Calculated properties

r2SCAN+rVV10 run on HfCl4 on F-terminated TiN(111), with a full F layer occupying the next N layer's sites, molecularly adsorbed at 1.08 per nm² (remark: an idealized termination; at best metastable, as a reacted form is lower in r2SCAN+rVV10) finished: minimum non-bonding separation of adsorbate Hf from surface F = 3.40 Å, largest Hf-Cl bond length change upon adsorption = 0.003 Å